DFT results

| compound | space group | system | theory | remark | result |
|---|---|---|---|---|---|
| ordered Si0.5Ge0.5Bi3O7 | No. 5 | - | HSE06 | - | calculated band gap 0.0 eV |
| BaPtZn3 | No. 107 | (100) slab, 6.6 Å film | GGA-PBEsol | - | work function 3.4 eV |
| CoAu2Cu3Sn6 | No. 156 | neutral vacancy on the Au sublattice (VAu) (next to 1 Co, 1 Cu and 6 Sn), 36-atom cell | GGA-PBEsol | - | density of states within about 0.4 eV of the Fermi level 0.460 states/eV per atom |
| In2SnS | No. 122 | (110) slab, 8.8 Å film | r²SCAN | - | surface energy 0.4 J/m² |
| HfNbCr4 | No. 216 | Mn atom occupying a Cr lattice site (MnCr), 1 in 16 | r²SCAN | - | lattice constant a 6.973 Å; mean distance from the doped site to its 6 nearest neighbours 2.459 Å; change in volume per atom -0.392 % |
| Hf2TaPt9 | No. 123 | Ti atom occupying a Hf lattice site (TiHf), 1 in 4 | r²SCAN | - | lattice constant a 3.980 Å; lattice constant c 11.96 Å; mean distance from the doped site to its 12 nearest neighbours 2.814 Å; change in volume per atom -0.935 % |
| chalcopyrite magnesium germanium arsenide | - | Ni atom occupying a Ge lattice site (NiGe), 1 in 8 | r²SCAN | - | lattice constant a 5.968 Å; lattice constant c 10.93 Å; mean distance from the doped site to its 4 nearest neighbours 2.285 Å; change in volume per atom -1.372 % |
| ScInN2 | Pmma | - | SCAN+rVV10 | - | mean electron mass 0.39 electron masses |
| TiNb2Ru3 | No. 123 | (110) slab, 8.6 Å film | HSE06 | doubtful: it includes the strain energy of another functional's geometry | surface energy 2.5 J/m² |
| ordered Ba0.5Ca0.5As | No. 187 | (11-20) slab, 11.8 Å film | r²SCAN | doubtful | work function 2.8 eV |
| TiMo4S8Se2 | - | neutral vacancy on the S sublattice (VS) (site 2 of 8) in a sheet, 30-atom cell | HSE06 | doubtful | calculated widest gap near the Fermi level 0.235 eV |
| MgCu2O4 | No. 74 | - | PBEsol+DMFT | - | largest lasting moment of a d shell in the paramagnet 0.520 μB; largest instantaneous moment of a d shell 1.004 μB |
| In4NP3 | No. 25 | neutral P-on-N antisite (PN), 32-atom cell | HSE06 | - | calculated widest gap near the Fermi level 0.586 eV; calculated gap between filled and empty levels 0.586 eV |
| TiSn2Pt2Se10 | C2/m | - | HSE06+D3(BJ) | - | calculated smallest direct gap 0.758 eV |
| Si6CGe5 | No. 21 | neutral vacancy on the Si sublattice (VSi) (next to 1 C), 24-atom cell, from the pure elements | SCAN | doubtful: it includes the strain energy of another functional's geometry | defect formation energy 2.1 eV |
| Ag2Al2SSe3 | C2 | (100) surface, 10.8 Å film | rVV10 | doubtful: it includes the strain energy of another functional's geometry | surface energy 0.9 J/m² |